crystal	symmetry	system	theory	remark	result
PtSbTe	No. 31	-	vdW-DF-cx	-	density of states within about 0.2 eV of the Fermi level 0.514 states/eV per atom
SrAuZn₂Sn	No. 107	-	HISS	-	volume 22.9 Å³/atom
Bi4Sb2S3	P-3m1	+2.25% biaxial strain in the (0001) plane, other dimensions held	r2SCAN+D3(BJ)	without LO-TO splitting	top optical phonon 209 cm-1
CaC2N2Se2	C2/c	+2.4% uniaxial strain along [010]	HSE06+BSE	-	binding energy of the lowest direct exciton 1.028 eV; refractive index at 589 nm with excitons 2.190
Pb₂BO₃Br	No. 150	-	PBEsol	-	hole mass (harmonic mean over directions) 1.069 m_e; shear modulus (Hill average) 15.17 GPa; Young's modulus (Hill average) 39.46 GPa; elastic constant C11 72.12 GPa; elastic constant C12 41.54 GPa
MgZn₅S₄Te₂	No. 156	-	PBEsol	-	bulk modulus 61 GPa
ScYPtGa	Amm2	-	PBEsol	-	Poisson's ratio (Hill average) 0.337; longitudinal speed of sound in a polycrystal 4.073 km/s; transverse speed of sound in a polycrystal 2.022 km/s; elastic Debye temperature 247.0 K
InAl₃Sb₄	No. 215	-	PBEsol	-	volume 30.5 Å³/atom
Cl	Fmmm	at 2 GPa	rev-vdW-DF2	-	lowest optical phonon at the zone centre (negative if imaginary) -49.04 cm⁻¹
CaGa₃Al	No. 107	on the lattice of BaGa3Al	r2SCAN	-	density of states within about 0.2 eV of the Fermi level 0.267 states/eV per atom; Drude plasma energy (mean over directions) 5.082 eV; Drude plasma energy (in the basal plane) 5.626 eV; Drude plasma energy (along c) 3.766 eV; resistivity times mean free path, ρλ (mean over directions) 17.56 10⁻¹⁶ Ω m²; resistivity times mean free path, ρλ (in the basal plane) 14.86 10⁻¹⁶ Ω m²
Sn2Mn2S3Te	Pm	-	r2SCAN	-	energy of formation -0.61 eV/atom
PbO₂	No. 87	-	HSE06	-	lowest optical phonon at the zone centre (negative if imaginary) 50.35 cm⁻¹